Computed values

1. BeLiAs (P4/nmm, No. 129), (001) face: r2SCAN+rVV10 E_vac − E_VBM 3.3 eV
2. TiGe2N4 (P-3m1, No. 164), (0001) face: r2SCAN+rVV10 E_vac − E_VBM 6.4 eV
3. TaReO6 (C2), (001) surface: r2SCAN+rVV10 E_vac − E_VBM 7.6 eV
4. RbSiHSe (C2/m, No. 12), (100) face: r2SCAN+rVV10 E_vac − E_VBM 3.6 eV
5. CsSiHSe (C2/m, No. 12), (100) face: r2SCAN+rVV10 E_vac − E_VBM 3.4 eV
6. BaK2O2 (R-3m, No. 166), (0001) face: r2SCAN+rVV10 E_vac − E_VBM 1.4 eV
7. tetragonal ZrOS (P4/nmm), (001) surface: r2SCAN E_vac − E_VBM 7.0 eV
8. titanium nitride fluoride (Pmmn, No. 59), (001) face: r2SCAN+D4 E_vac − E_VBM 6.6 eV
9. Na4TeI2 (R-3m, No. 166), (0001) face: r2SCAN+rVV10 E_vac − E_VBM 6.0 eV
10. InSc2TlSe4 (R-3m, No. 166), (0001) face: r2SCAN+rVV10 E_vac − E_VBM 4.7 eV
11. cadmium(II) oxide (Fm-3m, No. 225), (100) face: r2SCAN E_vac − E_VBM 5.0 eV
12. Cs3Cu5O4 (C2/m), (100) surface: r2SCAN+rVV10 E_vac − E_VBM 1.9 eV
13. LaAlN2 (P21/c), (100) surface: r2SCAN+rVV10 E_vac − E_VBM 2.6 eV
14. CeBaN2 (P6_3/mmc, No. 194), (11-20) face: r2SCAN+rVV10 E_vac − E_VBM 1.9 eV
15. YOI (P4/nmm), (001) surface: r2SCAN+D4 E_vac − E_VBM 6.6 eV
16. GaScTe3 (P6_3/mcm, No. 193), (0001) face: r2SCAN E_vac − E_VBM 5.4 eV